Calculated properties

We ran DD-PBE0 on HSE06 geometries on the (V_Al–Ge_Al) defect complex in AlN (charge 0, spin 1, about C1 symmetry, nucleus: Al with 4 N at 1.87 to 1.92 Å, 4.59 Å from the atom with the most spin) (remark: the isotropic part lacks core polarization) and found that its isotropic ²⁷Al HFCC is -13.7 MHz and its ²⁷Al anisotropic hyperfine constant b (A∥ = a + 2b) is 0.45 MHz.